Computed values

Task: estimate the PBEsol, from the optical spectrum result for V$_2$Pd (P4/nmm) (wavelength: 633, thickness: 10).
Answer: plasma energy of the free electrons 4.53 eV

Task: estimate the r²SCAN+rVV10, from the optical spectrum result for Sr4In2N (I41/amd).
Answer: plasma energy of the free electrons 2.09 eV